Calculated properties

[r²SCAN] La-Ag-Ga compound La2Ag6Ga3 in P-62m: average QTAIM charge of La = 1.53 e, average QTAIM charge of Ag = -0.41 e, average QTAIM charge of Ga = -0.21 e